Calculations on Y3Mg2Pt3In in No. 38 with DFT-r2SCAN yield an elastic constant (C44) of 31.5 GPa, an elastic constant (C55) of 38.8 GPa and an elastic constant (C66) of 41.8 GPa.

With r2SCAN+rVV10, we obtain for orpiment (As2S3) in P21/c a hole density of states mass of 2.1 m_e, an effective density of valence states at 300 K of 7.4e+19 per cm³ and a distance to the next valence band of 0.11 eV.

With DFT-r2SCAN, we obtain for G-phase Ta6Co16Ge7 an electrons per atom (filled shells, Ta 5d) of 4.0, a band centre from the Fermi level (filled shells, Ta 5d) of -2.73 eV, an electrons per atom (filled shells, Co 3d) of 7.9, a band centre from the Fermi level (filled shells, Co 3d) of -2.35 eV, an electrons per atom (filled shells, Ge 4s) of 1.3 and a band centre from the Fermi level (filled shells, Ge 4s) of -10.47 eV.

With DFT-r2SCAN, we obtain for MnAu6Ga in No. 12 a states at the Fermi level of 0.28 per eV per atom.

With r2SCAN+rVV10, we obtain for LaMg3As3 in No. 194 a formation energy of -1.06 eV per atom.

Calculations on Yb7Ni4InGe12 in No. 83 with DFT-r2SCAN yield a states at the Fermi level per eV per atom of its element (Ge 4p) of 0.35.

With DFT-r2SCAN, we obtain for K(IF5)2(HF2) in No. 140 a mean Bader basin volume (K) of 18.7 Å³, a mean Bader basin volume (H) of 0.9 Å³, a mean Bader basin volume (I) of 12.5 Å³ and a mean Bader basin volume (F) of 16.3 Å³.

With DFT-r2SCAN, we obtain for LaY5Au4 in No. 123 a permittivity at 633 nm (ε1) of -6.7 and a permittivity at 633 nm (ε2) of 11.

Calculations on CsNaGe2Br6 in No. 15 with r2SCAN+rVV10 yield an energy above hull of 58 meV/atom, a cohesive energy of 2.98 eV/atom and a density of 3.77 g/cm³.

With DFT-HSE06, we obtain for In(NH3)F3 in No. 39 a theoretical least direct gap of 6.30 eV and a theoretical band gap with spin-orbit coupling of 6.30 eV.

Calculations on Ni2IrPt5 in No. 55 with DFT-r2SCAN yield a states at Fermi level with spin-orbit coupling of 1.13 per eV per atom and a cohesive energy with spin-orbit coupling of 5.20 eV/atom.

Calculations on SrGeO3 in No. 19 with DFT-r2SCAN yield an electrons per atom (filled shells, Ge 4s) of 0.6, a band centre from the valence band top (filled shells, Ge 4s) of -6.37 eV, an electrons per atom (filled shells, Ge 4p) of 1.0, a band centre from the valence band top (filled shells, Ge 4p) of -3.32 eV, an electrons per atom (filled shells, O 2p) of 5.1 and a band centre from the valence band top (filled shells, O 2p) of -1.58 eV.